Computed values

α-Ga2O3 (R-3c) with Sb on 6.25% of the Ga sites (2.6×10²¹ cm⁻³), periodic array of neutral dopants, at the undoped r2SCAN lattice, no spin-orbit coupling by r²SCAN (remark: not checked against measurements) -> calculated average energy of the dopant-induced band in the gap above E_v 2.68 eV, calculated E_min − E_VBM for the impurity band in the gap 2.21 eV, calculated in-gap impurity band maximum above the valence band edge 2.75 eV, occupancy of the in-gap impurity band 100 %, Sb contribution to the impurity band in the band gap 34 %, contribution of the atoms neighboring Sb to the in-gap impurity band 53 %
Zn2SnO4 (P4122) with Ce on 25% of the Sn sites (3.1×10²¹ cm⁻³), periodic array of neutral dopants, at the undoped r2SCAN lattice, no spin-orbit coupling by LAK on r²SCAN geometries (remark: not checked against measurements) -> calculated average energy of the dopant-induced band in the gap above E_v 2.36 eV, calculated E_min − E_VBM for the impurity band in the gap 2.35 eV, calculated in-gap impurity band maximum above the valence band edge 2.37 eV, occupancy of the in-gap impurity band 0.0 %, Ce contribution to the impurity band in the band gap 99 %, contribution of the atoms neighboring Ce to the in-gap impurity band 0.0 %